Q: What does HSE12 give for orthorhombic Ca-Pt-Sn compound Ca₂Pt₂Sn in Immm?
A: The calculated band gap E_g is 0.00 eV.

Q: What does evGW0@PBEsol give for BaSr2Y4O9 in R3?
A: The calculated band gap E_g is 5.13 eV.

Task: estimate the HSE result for rocksalt CaO in Fm3̄m (pressurized to 12 GPa).
Answer: calculated band gap E_g 5.29 eV
As measured, CaO (rocksalt, Fm-3m) at ambient pressure has a band gap of 6.9 eV.

Q: What does HSE give for hexagonal Hf-Pt-Ga compound HfPt₂Ga in P6₃/mmc (in the unit cell of TiPt₂Ga)?
A: The calculated band gap E_g is 0.00 eV.

Task: estimate the GGA-PBEsol result for tetragonal ordered Ge₀.₁₂₅Si₀.₈₇₅ in P4̄m2 (uniaxial [001] strain of -4.5%, laterally clamped).
Answer: calculated band gap E_g 0.00 eV

Task: estimate the LDA+SOC result for tetragonal Lu-Ru-In compound LuRuIn₅ in P4/mmm.
Answer: calculated band gap E_g 0.00 eV

Q: What does WC give for rhombohedral ordered Cs₁.₅Li₁.₅Bi in R3̄m?
A: The calculated band gap E_g is 0.63 eV.

Task: estimate the HSE result for tetragonal CuAlSnSe₄ (copper aluminum tin selenide) in I4̄ (biaxially strained by -1% in the (001) plane).
Answer: calculated band gap E_g 1.75 eV
When unstrained CuAlSnSe4 (tetragonal) is measured, the band gap is 1.9 eV.